First-principles data

When Ge4C in No. 2 is calculated with r2SCAN+SOC, the D(E) averaged from about 0.4 eV below to about 0.4 eV above EF is 0.055 states/eV per atom.
We ran PBEsol on silicon substituting for gallium in Sc3Ga in No. 221 (25% Si doping) and found that its D(E) averaged from about 0.4 eV below to about 0.4 eV above EF is 1.292 states/eV per atom.
When selenium substituting for phosphorus in SrYPt2P2 in No. 164 (on 1 of 8 sublattice sites) is calculated with PBEsol, the D(E) averaged from about 0.4 eV below to about 0.4 eV above EF is 0.303 states/eV per atom.
We ran PBEsol on Fe3B2 in No. 127 and found that its D(E) averaged from about 0.4 eV below to about 0.4 eV above EF is 0.793 states/eV per atom, its spin polarization near the Fermi level is -20.30 % and its largest on-site spin moment is 1.827 Bohr magnetons.
We ran LDA on a neutral Zn vacancy (5-fold site) in CaZn2Sn2 in P4/nmm (30-atom cell) and found that its D(E) averaged from about 0.4 eV below to about 0.4 eV above EF is 0.278 states/eV per atom.
We ran vdW-DF on LaIrSiN in No. 129 and found that its D(E) averaged from about 0.4 eV below to about 0.4 eV above EF is 0.328 states/eV per atom.
When a neutral vacancy on the selenium sublattice in MoCu3Se4 in No. 215 (simulation box of 32 atoms) is calculated with r2SCAN+D3(BJ) (remark: doubtful: the average over energy may be far from the value at the Fermi level itself, and can even change the other way), the D(E) averaged from about 0.4 eV below to about 0.4 eV above EF is 0.555 states/eV per atom.
When EuSeO3Cl in No. 62 is calculated with r²SCAN, the D(E) averaged from about 0.4 eV below to about 0.4 eV above EF is 0.361 states/eV per atom, the spin polarization near the Fermi level is 78.57 % and the largest on-site spin moment is 6.033 Bohr magnetons.